{"formula": "a Si vacancy near the interface of SiO2 on 4H-SiC(11-20)", "case": "5.3 Å into the 4H-SiC from interface 2, at a site bonded to 4 C", "xc": "TASK", "remark": "one site in one model; the defect moves or rebonds away from this site; the same calculation in HSE06 missed its lab check", "U_eff (q = +1) [eV]": 0.55, "U_eff (q = 0) [eV]": -0.61, "U_eff (q = -1) [eV]": 0.93}
{"formula": "oxygen interstitial in a-Ga2O3", "case": "at a site where it rests at charge 0 as a peroxide ion, with O bonded to Ga at 2.14 Å, Ga at 2.16 Å, and O bonded to Ga at 1.84 Å", "xc": "HSE06 (relaxed in HSE06)", "remark": "a learned potential made the glass; not checked against measurements, and a related check on crystals missed; one site in one model", "effective U of the defect [eV]": -0.99}
{"formula": "Si(110) topped by SiO2 and then HfO2", "case": "Si dangling bond (backed by three Si, a centre of the Pb family) near the interface, 0.9 Å deep in Si, interface 1, top SiO2/Si(110) interface", "xc": "HISS", "remark": "one site in one model; the same calculation in HSE06 failed its lab check", "U_eff (q = 0) [eV]": 1.17}
{"formula": "an interstitial O2 molecule in amorphous InGaZnO4 of low density (5.24 g/cm³)", "case": "at a site beside a void where it rests at charge 0 as a triplet O2 molecule, with O bonded to no metal, and O bonded to no metal", "xc": "HSE06", "remark": "a learned potential made the glass; not checked against measurements, and a related check on crystals missed; one site in one model; includes a lasting rearrangement of the glass", "effective U of the defect [eV]": 0.28}